First-principles data

According to HSE06 hybrid DFT, stannite Cu2ZnGeS4 (space group I-42m) has a calculated largest spacing between adjacent energy levels near the Fermi level of 1.703 eV and a calculated HOMO-LUMO gap of 1.703 eV. As measured, it has a band gap of 2.25 eV (stannite, 300 K, direct).
At the r2SCAN meta-GGA level, a neutral Pb interstitial in MgPb2S2Se (space group I4/mmm) (30-atom cell) shows a calculated largest spacing between adjacent energy levels near the Fermi level of 0.564 eV and a calculated HOMO-LUMO gap of 0.562 eV.
At the DD-PBE0 level, a neutral Pb vacancy (site 1 of 2) in Pb2HfSnO6 (space group R3) (30-atom cell) shows a calculated largest spacing between adjacent energy levels near the Fermi level of 2.060 eV and a calculated HOMO-LUMO gap of 1.298 eV.
At the MS-PBEl level, a neutral vacancy on the Cd sublattice (site 6 of 6) in Cd3SSe2 (space group P3m1) (supercell size: 36 atoms) shows a calculated largest spacing between adjacent energy levels near the Fermi level of 0.929 eV and a calculated HOMO-LUMO gap of 0.000 eV.
According to HSE06 hybrid DFT, a neutral interstitial H atom in Tl2HgSiSe4 (space group I-42m) (supercell size: 32 atoms) has a calculated largest spacing between adjacent energy levels near the Fermi level of 1.468 eV and a calculated HOMO-LUMO gap of 0.000 eV.
At the r²SCAN+D3(BJ) level, a S-for-Se substitution (site 4 of 4) in ordered In0.25Ga0.75Se (space group P63mc) (1 in every 24 substituted) shows a calculated largest spacing between adjacent energy levels near the Fermi level of 1.174 eV and a calculated HOMO-LUMO gap of 1.174 eV.
At the DFT (PBEsol) level, an Ag-for-Hg substitution in MgHgZn2Se4 (space group Cm) (1 in every 4 substituted) shows a calculated largest spacing between adjacent energy levels near the Fermi level of 0.652 eV and a calculated HOMO-LUMO gap of 0.000 eV.
At the HSE06+D3(BJ) level, CdI2-type NiO2 shows a calculated largest spacing between adjacent energy levels near the Fermi level of 2.349 eV and a calculated HOMO-LUMO gap of 2.349 eV.
At the r2SCAN meta-GGA level, As substituting for O (5-fold site) in Ba2LaNbO6 (space group C2/m) (1 in 24) shows a calculated largest spacing between adjacent energy levels near the Fermi level of 1.345 eV and a calculated HOMO-LUMO gap of 0.776 eV.
At the HISS level, C substituting for Zn in Zn2SiO4 (space group I-42d) (1 in 8) shows a calculated largest spacing between adjacent energy levels near the Fermi level of 3.737 eV and a calculated HOMO-LUMO gap of 3.737 eV. Experimentally, undoped Zn2SiO4 (willemite, R-3) has a band gap of 5.4 eV.
At the PBEsol+D3(BJ) level, As5Te7I (space group P1) shows a calculated largest spacing between adjacent energy levels near the Fermi level of 0.224 eV and a calculated HOMO-LUMO gap of 0.224 eV.
At the PBEsol+D3(BJ) level, Na3Sr3La3O2F16 (space group P1) (dopants on mutually distant sites) shows a calculated largest spacing between adjacent energy levels near the Fermi level of 4.604 eV and a calculated HOMO-LUMO gap of 0.407 eV.